Simulation summary

Crystal; Space group; Case; Theory; Remark; Result
AlN; -; lithium on the aluminum site neighboring germanium on the aluminum site, in its lowest form at each charge; HSE; "the spin is unsure; not checked against measurements"; "change in formation energy at a hydrostatic volume change of -1.5% (charge +1, Fermi level at the valence band top) 93 meV; change in formation energy at a hydrostatic volume change of +1.5% (charge +1, Fermi level at the valence band top) -99 meV; change in formation energy at -2% biaxial strain in the (001) plane (charge +1, Fermi level at the valence band top) 15 meV; change in formation energy at +2% biaxial strain in the (001) plane (charge +1, Fermi level at the valence band top) -69 meV; change in formation energy at -1% strain under uniaxial stress along [100] in the most favourable orientation (charge +1, Fermi level at the valence band top) -22 meV; change in formation energy at +1% strain under uniaxial stress along [100] in the most favourable orientation (charge +1, Fermi level at the valence band top) -25 meV"
4H-SiC; -; beryllium on the silicon site neighboring beryllium on the silicon site, in its lowest form at each charge; HSE; not checked against measurements; "change in formation energy at a hydrostatic volume change of -1.5% (charge 0) -18 meV; change in formation energy at a hydrostatic volume change of +1.5% (charge 0) 4 meV; change in formation energy at -1% strain under uniaxial stress along [100] in the most favourable orientation (charge 0) -82 meV; change in formation energy at +1% strain under uniaxial stress along [100] in the most favourable orientation (charge 0) -16 meV"
HfZrO4; Pc; Sc on Hf's site next to interstitial H, an ordered alloy, in its lowest form at each charge; HSE; not checked against measurements; "change in formation energy at a hydrostatic volume change of -1.5% (charge -2, Fermi level at the valence band top) 86 meV; change in formation energy at a hydrostatic volume change of +1.5% (charge -2, Fermi level at the valence band top) -77 meV; change in formation energy at -2% biaxial strain in the (001) plane (charge -2, Fermi level at the valence band top) -13 meV; change in formation energy at +2% biaxial strain in the (001) plane (charge -2, Fermi level at the valence band top) -44 meV; change in formation energy at -1% strain under uniaxial stress along [100] (charge -2, Fermi level at the valence band top) -65 meV; change in formation energy at +1% strain under uniaxial stress along [100] (charge -2, Fermi level at the valence band top) 56 meV"
monoclinic ZrO2; P2_1/c; yttrium on the zirconium site neighboring tantalum on the zirconium site, in its lowest form at each charge; HSE; "the supercell may bias an open shell's anisotropy; not checked against measurements"; "change in formation energy at a hydrostatic volume change of -1.5% (charge +1, Fermi level at the valence band top) 42 meV; change in formation energy at a hydrostatic volume change of +1.5% (charge +1, Fermi level at the valence band top) -69 meV; change in formation energy at -2% biaxial strain in the (001) plane (charge +1, Fermi level at the valence band top) 22 meV; change in formation energy at +2% biaxial strain in the (001) plane (charge +1, Fermi level at the valence band top) -103 meV; change in formation energy at -1% strain under uniaxial stress along [100] (charge +1, Fermi level at the valence band top) 4 meV; change in formation energy at +1% strain under uniaxial stress along [100] (charge +1, Fermi level at the valence band top) -14 meV"
zincblende ZnS; -; gold on the zinc site, in its lowest form at each charge; HSE; "the spin is unsure; not checked against measurements"; "change in formation energy at a hydrostatic volume change of -1.5% (charge +1, Fermi level at the valence band top) 53 meV; change in formation energy at a hydrostatic volume change of +1.5% (charge +1, Fermi level at the valence band top) -52 meV; change in formation energy at -2% biaxial strain in the (001) plane in the most favourable orientation (charge +1, Fermi level at the valence band top) 25 meV; change in formation energy at +2% biaxial strain in the (001) plane in the most favourable orientation (charge +1, Fermi level at the valence band top) -31 meV; change in formation energy at -1% strain under uniaxial stress along [110] in the most favourable orientation (charge +1, Fermi level at the valence band top) 44 meV; change in formation energy at +1% strain under uniaxial stress along [110] in the most favourable orientation (charge +1, Fermi level at the valence band top) -34 meV"
GaAs; -; arsenic vacancy neighboring a gallium antisite on the arsenic site, in its lowest form at each charge; HSE; -; "change in formation energy at a hydrostatic volume change of -1.5% (charge -1, Fermi level at the valence band top) -38 meV; change in formation energy at a hydrostatic volume change of +1.5% (charge -1, Fermi level at the valence band top) 18 meV; change in formation energy at -2% biaxial strain in the (001) plane in the most favourable orientation (charge -1, Fermi level at the valence band top) -268 meV; change in formation energy at +2% biaxial strain in the (001) plane in the most favourable orientation (charge -1, Fermi level at the valence band top) -233 meV; change in formation energy at -1% strain under uniaxial stress along [110] in the most favourable orientation (charge -1, Fermi level at the valence band top) -153 meV; change in formation energy at +1% strain under uniaxial stress along [110] in the most favourable orientation (charge -1, Fermi level at the valence band top) -67 meV"
θ-Al2O3; C2/m; Hf on Al's site next to Si on Al's site, in its lowest form at each charge; HSE; not checked against measurements; "change in formation energy at a hydrostatic volume change of -1.5% (charge -2, Fermi level at the valence band top) 293 meV; change in formation energy at a hydrostatic volume change of +1.5% (charge -2, Fermi level at the valence band top) -295 meV; change in formation energy at -2% biaxial strain in the (001) plane (charge -2, Fermi level at the valence band top) 311 meV; change in formation energy at +2% biaxial strain in the (001) plane (charge -2, Fermi level at the valence band top) -289 meV; change in formation energy at -1% strain under uniaxial stress along [100] (charge -2, Fermi level at the valence band top) -2 meV; change in formation energy at +1% strain under uniaxial stress along [100] (charge -2, Fermi level at the valence band top) 6 meV"
Si; -; chlorine interstitial neighboring a substitutional sulfur impurity, in its lowest form at each charge; HSE; -; "change in formation energy at a hydrostatic volume change of -1.5% (charge +1, Fermi level at the valence band top) 160 meV; change in formation energy at a hydrostatic volume change of +1.5% (charge +1, Fermi level at the valence band top) -159 meV; change in formation energy at +2% biaxial strain in the (001) plane in the most favourable orientation (charge +1, Fermi level at the valence band top) -148 meV; change in formation energy at -1% strain under uniaxial stress along [110] in the most favourable orientation (charge +1, Fermi level at the valence band top) 22 meV; change in formation energy at +1% strain under uniaxial stress along [110] in the most favourable orientation (charge +1, Fermi level at the valence band top) -149 meV"
monoclinic HfO2; P21/c; Nb on Hf's site next to a vacancy of Hf, in its lowest form at each charge; HSE; not checked against measurements; "change in formation energy at a hydrostatic volume change of -1.5% (charge -3, Fermi level at the valence band top) 94 meV; change in formation energy at a hydrostatic volume change of +1.5% (charge -3, Fermi level at the valence band top) -71 meV; change in formation energy at -2% biaxial strain in the (001) plane (charge -3, Fermi level at the valence band top) 332 meV; change in formation energy at +2% biaxial strain in the (001) plane (charge -3, Fermi level at the valence band top) -371 meV; change in formation energy at -1% strain under uniaxial stress along [100] (charge -3, Fermi level at the valence band top) 145 meV; change in formation energy at +1% strain under uniaxial stress along [100] (charge -3, Fermi level at the valence band top) -154 meV"
diamond-cubic Ge; Fd-3m; S on Ge's site next to interstitial O, in its lowest form at each charge; HSE; -; "change in formation energy at a hydrostatic volume change of -1.5% (charge 0) 101 meV; change in formation energy at a hydrostatic volume change of +1.5% (charge 0) -105 meV; change in formation energy at -2% biaxial strain in the (001) plane in the most favourable orientation (charge 0) 121 meV; change in formation energy at +2% biaxial strain in the (001) plane in the most favourable orientation (charge 0) -228 meV; change in formation energy at -1% strain under uniaxial stress along [110] in the most favourable orientation (charge 0) -46 meV; change in formation energy at +1% strain under uniaxial stress along [110] in the most favourable orientation (charge 0) -141 meV"
cubic Y2O3; Ia-3; Ge on Y's site next to N on O's site, in its lowest form at each charge; HSE; not checked against measurements; "change in formation energy at a hydrostatic volume change of -1.5% (charge -2, Fermi level at the valence band top) 155 meV; change in formation energy at a hydrostatic volume change of +1.5% (charge -2, Fermi level at the valence band top) -161 meV; change in formation energy at -2% biaxial strain in the (001) plane in the most favourable orientation (charge -2, Fermi level at the valence band top) 93 meV; change in formation energy at +2% biaxial strain in the (001) plane in the most favourable orientation (charge -2, Fermi level at the valence band top) -380 meV; change in formation energy at -1% strain under uniaxial stress along [110] in the most favourable orientation (charge -2, Fermi level at the valence band top) -1 meV; change in formation energy at +1% strain under uniaxial stress along [110] in the most favourable orientation (charge -2, Fermi level at the valence band top) -90 meV"
GaN; -; hydrogen interstitial neighboring lithium on the gallium site, in its lowest form at each charge; HSE; not checked against measurements; "change in formation energy at a hydrostatic volume change of -1.5% (charge +1, Fermi level at the valence band top) 111 meV; change in formation energy at a hydrostatic volume change of +1.5% (charge +1, Fermi level at the valence band top) -119 meV; change in formation energy at -2% biaxial strain in the (001) plane (charge +1, Fermi level at the valence band top) 224 meV; change in formation energy at +2% biaxial strain in the (001) plane (charge +1, Fermi level at the valence band top) -171 meV; change in formation energy at -1% strain under uniaxial stress along [100] in the most favourable orientation (charge +1, Fermi level at the valence band top) 73 meV; change in formation energy at +1% strain under uniaxial stress along [100] in the most favourable orientation (charge +1, Fermi level at the valence band top) -20 meV"
InP; -; phosphorus vacancy neighboring silicon on the indium site, in its lowest form at each charge; HSE; -; "change in formation energy at a hydrostatic volume change of -1.5% (charge +1, Fermi level at the valence band top) -153 meV; change in formation energy at -2% biaxial strain in the (001) plane in the most favourable orientation (charge +1, Fermi level at the valence band top) -230 meV; change in formation energy at -1% strain under uniaxial stress along [110] in the most favourable orientation (charge +1, Fermi level at the valence band top) -84 meV; change in formation energy at +1% strain under uniaxial stress along [110] in the most favourable orientation (charge +1, Fermi level at the valence band top) 23 meV"